Formula, Symmetry, Functional, Density [g/cm3], Energy relative to competing phases [meV per atom], E_coh [eV atom⁻¹]
Mg5ZnO6, P-3m1, r²SCAN, 4.18, 17, 4.99